Compound, Case, Method, Shortest bond length N-Zr [Å], Longest bond length N-Zr [Å]
bare ZrN(100), surface N atom (bonded to 5 Zr; level with the surface's top heavy atom; one of 13 alike), r2SCAN+rVV10, 2.29, 2.34